DFT results

According to PET-MAD-S 1.6 (machine-learned potential), the Au-Sn compound AuSn (Pm$\bar{3}$m) (remark: doubtful) has a relative energy vs. the P4/mmm polymorph of -0.01 meV per atom. According to DFT-PBEsol, the Y-Ga compound YGa$_3$ (I4/mmm) has a formation energy per atom of -0.52 eV/atom. At the HLE17 level, Ni$_4$AgSe$_8$ (nickel silver selenide) (F$\bar{4}$3m) shows a density of states within about 0.4 eV of the Fermi energy of 0.630 states/eV per atom. According to PET-MAD-S 1.6 (machine-learned potential), Na$_2$S$_3$Si (Cmc2$_1$) has a formation energy per atom of -1.19 eV/atom. At the r2SCAN+D3(BJ) level, Br$_4$C (I$\bar{4}$2m) (P = 1 GPa) shows an electron band mass of 1.07 m₀. According to HSE06+D3, CHF$_3$ (P6$_3$) (P = 3 GPa) has a theoretical energy gap of 12.01 eV. According to mBEEF, CS$_2$ (P4$_2$/mnm) (biaxial ε$_∥$ = +1.5%, (001) plane) has an electron band mass of 1.78 m₀. According to DFT-PBEsol, the Mo-Ir-Ni compound MoIr$_3$Ni$_2$ (C2/m) has a minimum optical phonon frequency ω$_{min}$ at the Γ point (imaginary modes negative) of 114.4 cm⁻¹. At the DFT-r2SCAN level, SrCu$_2$O$_2$ (strontium copper oxide) (I4$_1$/amd) (biaxial ε$_∥$ = +2%, (001) plane) shows an electron band mass of 0.63 m₀. At the DFT-PBEsol level, CCrNNb (P4/mmm) (biaxial ε$_∥$ = +1.6%, (001) plane) shows a density of states within about 0.4 eV of the Fermi energy of 0.377 states/eV per atom, a largest on-site spin moment of 2.410 μ_B, a strain energy per atom of 9.085 meV per atom and a direction-averaged in-plane stress σ$_{ip}$ (positive for tension) of 9.122 GPa. At the r2SCAN+rVV10 level, trigonal HfZrSnTe6 (No. 156) (under biaxial strain of +0.8% in the (11-20) plane) shows a (11$\bar{2}$0) out-of-plane strain of -0.330 %. At the DFT-r2SCAN level, Hg$_3$Se$_3$Te$_4$Zn$_4$ (R3m) (biaxial ε$_∥$ = +1%, (0001) plane) shows a (0001) out-of-plane strain of -0.712 %. At the DFT-HSE06 level, B19 IrW shows a density of states within about 0.2 eV of the Fermi energy of 0.483 states/eV per atom and an avg. Fermi velocity v$_F$ of 6.517 10⁵ m/s. According to PET-MAD-S 1.6 (machine-learned potential), HgSTe$_3$Zn$_3$ (R3m) has a G$_H$ of 20.35 GPa, a Young's modulus E in the Hill approximation of 53.49 GPa, a c$_{11}$ of 75.23 GPa, a c$_{12}$ of 30.97 GPa, a c$_{13}$ of 32.16 GPa and a c$_{33}$ of 93.13 GPa. According to DFT-PBEsol, Pb3CdS2Se2 (R3m) has a formation energy per atom of -0.52 eV/atom. According to DFT-r2SCAN, Cs$_6$F$_2$O$_8$STe (F$\bar{4}$3m) (ε$_{biax}$ = +3% in the (111) plane, all other strains zero) (remark: doubtful) has a hole effective mass (harmonic mean over directions) of 5.019 m₀.